First-principles data

optB88-vdW//r2SCAN+rVV10 gives the reaction Si-H* + aniline → Si-NHPh* + H2 on Si(100)-(2×1) with one Si–NH2 and one Si–H per dimer and all Si–NH2 sites along the same edge of the row (1.18 nm² of surface per supercell) (remark: r2SCAN+rVV10 missed its lab check on barriers) a barrier height measured from the adsorbed state of 1.98 eV and a TS energy relative to separated reactants of 1.21 eV.
r2SCAN+rVV10 gives the reaction triazole → C2H2N3* + H* (by C-H scission; triazole = 1,2,4-triazole) on Ru (0001), bare (1.01 nm² of surface per supercell) (remark: this method missed its lab check on barriers) a barrier height measured from the adsorbed state of 0.38 eV and a TS energy relative to separated reactants of -1.24 eV.